First-principles data

1. NbMoTe4 (P-3m1): DFT-PBEsol (remark: doubtful: it includes the strain energy of another functional's geometry) formation energy -0.4 eV per atom